r²SCAN+rVV10 predicts that CdZn2I6 in Pc has a density ρ of 4.37 g/cc, a ΔE vs. competing phases of 30 meV per atom and a cohesion energy of 2.15 eV per atom.